Calculated properties

formula, symmetry, functional, result
Al4NiMn3, "P4/mmm, #123", r2SCAN meta-GGA, J_s 0.33 T; spin polarization at E_F -1 %
Fe2PbCl8, "C2/m, #12", r²SCAN+U+rVV10, calculated band gap E_g 2.5 eV